Simulation summary

C3H6N10O3 [P1], at 6 GPa by PBEsol+D3(BJ) => hole mass (harmonic mean over directions) 1.752 m_e
B4PAsSb2 [Pmm2] by r²SCAN => hole mass (harmonic mean over directions) 0.224 m_e
BaGe3O4 [P-62c] by PBEsol => hole mass (harmonic mean over directions) 0.777 m_e, shear modulus (Hill average) 21.22 GPa, Young's modulus (Hill average) 54.84 GPa, elastic constant C11 48.83 GPa, elastic constant C12 36.42 GPa
CH3GeNO [Pnma] by rVV10 => hole mass (harmonic mean over directions) 2.675 m_e